DFT results

PBEsol on HSE06 geometries run on hexagonal lanthanum oxide, substitutional Mn on the La site (MnLa), charge -1, spin 5/2, about C3v symmetry, nucleus: La with 7 O at 2.39 to 2.73 Å, 5.83 Å from the atom with the most spin, mean of 3 alike (remark: hardly checked against measurements for such a metal; the isotropic part lacks core polarization) finished: isotropic hyperfine constant a_iso of ¹³⁹La = 0.56 MHz, anisotropic HF constant b of ¹³⁹La (defined by A∥ = a + 2b) = 0.14 MHz